{"formula": "Ti5CN4", "sg": "R-3m", "xc": "r²SCAN", "density ρ [g cm⁻³]": 5.31, "decomposition energy ΔE_d (compound minus competing phases) [meV/atom]": 11, "cohesive energy of the solid [eV per atom]": 6.78, "electronic DOS g(E_F) [per eV per atom]": 0.39}
{"formula": "ScTe3", "sg": "P21/m", "xc": "r2SCAN+rVV10", "density ρ [g cm⁻³]": 5.94, "decomposition energy ΔE_d (compound minus competing phases) [meV/atom]": 99, "cohesive energy of the solid [eV per atom]": 3.73, "electronic DOS g(E_F) [per eV per atom]": 0.29}
{"formula": "Zn3Al2Te6", "sg": "R3", "xc": "r²SCAN", "density ρ [g cm⁻³]": 5.04, "decomposition energy ΔE_d (compound minus competing phases) [meV/atom]": 18, "cohesive energy of the solid [eV per atom]": 2.85}
{"formula": "ordered Ta0.5Nb0.5", "sg": "Cmmm", "xc": "r²SCAN", "density ρ [g cm⁻³]": 12.60, "decomposition energy ΔE_d (compound minus competing phases) [meV/atom]": 9, "cohesive energy of the solid [eV per atom]": 7.19, "electronic DOS g(E_F) [per eV per atom]": 1.34}
{"formula": "Ni2N", "sg": "P4/mmm", "xc": "r²SCAN", "density ρ [g cm⁻³]": 7.79, "decomposition energy ΔE_d (compound minus competing phases) [meV/atom]": 95, "cohesive energy of the solid [eV per atom]": 4.61, "electronic DOS g(E_F) [per eV per atom]": 0.66}
{"formula": "La8Pb5Ge", "sg": "I-4", "xc": "r²SCAN", "density ρ [g cm⁻³]": 7.73, "decomposition energy ΔE_d (compound minus competing phases) [meV/atom]": 11, "cohesive energy of the solid [eV per atom]": 4.39, "electronic DOS g(E_F) [per eV per atom]": 0.05}
{"formula": "CaAuIn", "sg": "Pnma", "xc": "r²SCAN", "density ρ [g cm⁻³]": 8.15, "decomposition energy ΔE_d (compound minus competing phases) [meV/atom]": -44, "cohesive energy of the solid [eV per atom]": 3.40, "electronic DOS g(E_F) [per eV per atom]": 0.38}
{"formula": "ZrCu2Zn", "sg": "Fm-3m", "xc": "r²SCAN", "density ρ [g cm⁻³]": 8.06, "decomposition energy ΔE_d (compound minus competing phases) [meV/atom]": -3, "cohesive energy of the solid [eV per atom]": 3.99, "electronic DOS g(E_F) [per eV per atom]": 0.31}
{"formula": "Cu2CdGeTe4", "sg": "I-42m", "experiment": "density 6.12 g/cm³ (stannite, 300 K, X-ray)", "xc": "r2SCAN+rVV10", "density ρ [g cm⁻³]": 6.06, "decomposition energy ΔE_d (compound minus competing phases) [meV/atom]": 13, "cohesive energy of the solid [eV per atom]": 3.16}
{"formula": "Mn4FeCo3", "sg": "Immm", "xc": "r²SCAN", "density ρ [g cm⁻³]": 7.76, "decomposition energy ΔE_d (compound minus competing phases) [meV/atom]": 58, "cohesive energy of the solid [eV per atom]": 4.14, "electronic DOS g(E_F) [per eV per atom]": 0.25}
{"formula": "LaPtGe2", "sg": "Immm", "xc": "r²SCAN", "density ρ [g cm⁻³]": 9.53, "decomposition energy ΔE_d (compound minus competing phases) [meV/atom]": 20, "cohesive energy of the solid [eV per atom]": 5.33, "electronic DOS g(E_F) [per eV per atom]": 0.31}
{"formula": "niobium gallium carbide MAX phase", "experiment": "density 7.73 g/cm³ (theoretical density from lattice parameters)", "xc": "r²SCAN", "density ρ [g cm⁻³]": 7.68, "decomposition energy ΔE_d (compound minus competing phases) [meV/atom]": -16, "cohesive energy of the solid [eV per atom]": 6.42, "electronic DOS g(E_F) [per eV per atom]": 0.43}
{"formula": "Ba2CuO2Se", "sg": "C2/m", "xc": "r²SCAN", "density ρ [g cm⁻³]": 4.71, "decomposition energy ΔE_d (compound minus competing phases) [meV/atom]": 91, "cohesive energy of the solid [eV per atom]": 4.65}
{"formula": "aluminium oxyfluoride", "sg": "Pnma", "xc": "r²SCAN", "density ρ [g cm⁻³]": 3.41, "decomposition energy ΔE_d (compound minus competing phases) [meV/atom]": 75, "cohesive energy of the solid [eV per atom]": 5.92}
{"formula": "Sc5ZrN4", "sg": "C2/m", "xc": "r²SCAN", "density ρ [g cm⁻³]": 4.37, "decomposition energy ΔE_d (compound minus competing phases) [meV/atom]": 58, "cohesive energy of the solid [eV per atom]": 6.20, "electronic DOS g(E_F) [per eV per atom]": 0.31}
{"formula": "InNbO3", "sg": "R-3", "xc": "r²SCAN", "density ρ [g cm⁻³]": 4.80, "decomposition energy ΔE_d (compound minus competing phases) [meV/atom]": 61, "cohesive energy of the solid [eV per atom]": 5.76}